## Cs2NiF5 (space group P4/mmm), -3.6% uniaxial strain along [001]
r²SCAN results
magnetization M: 0.0 Bohr magnetons per atom